DFT results

CsAuSe3 (C2/c), (001) surface, 10.6 Å film by r²SCAN+rVV10 => computed smallest direct gap 1.817 eV
K2MnI6 (Fm-3m) by r²SCAN+rVV10 => largest spin moment on one atom 3.753 μB